r²SCAN+D4 gives a (1 0 0) slab of GaAlP2 [C2/m, monoclinic] (19.3 Å thick film) a valence band maximum below the vacuum level of 4.87 eV.
DFT-r2SCAN gives the neutral Se self-interstitial (Se_i) in V4AlSe8 [F-43m, cubic] (26-atom supercell, elemental reference states) an energy of formation of 2.19 eV.